First-principles data

Q: What does RPBE give for the V_Al–O_i center in PdAl in #198 (remark: not checked against measurements; a lower pair with a displaced host atom isn't counted; only metastable, as the same atoms are lower as a pair)?
A: The relative formation energy of O (most stable site = 0) under extreme Pd-rich conditions, at which a native defect forms at no energy cost is 0.52 eV, the relative formation energy of O (most stable site = 0) under extreme Al-rich conditions, at which a native defect forms at no energy cost is 2.84 eV and the formation energy relative to the most stable O site, at the midpoint of the chemical potential range is 1.39 eV.

Q: What does RPBE give for the V_Al–O_i center in Al3Li in #221 (remark: not checked against measurements; may not be converged with the cell's size)?
A: The relative formation energy of O (most stable site = 0) under extreme Al-rich conditions, at which a native defect forms at no energy cost is 0.84 eV, the relative formation energy of O (most stable site = 0) under extreme Li-rich conditions, at which a native defect forms at no energy cost is 0.72 eV and the formation energy relative to the most stable O site, at the midpoint of the chemical potential range is 0.78 eV.

Q: What does DFT-PBEsol give for the V_Al–O_i center in Al3Ti in #139 (vacancy on the 4d Al site, in a hole beside the vacant site, D022 structure) (remark: not checked against measurements)?
A: The relative formation energy of O (most stable site = 0) under extreme Al-rich conditions, at which a native defect forms at no energy cost is 2.14 eV, the relative formation energy of O (most stable site = 0) under extreme Ti-rich conditions, at which a native defect forms at no energy cost is 1.16 eV and the formation energy relative to the most stable O site, at the midpoint of the chemical potential range is 1.48 eV.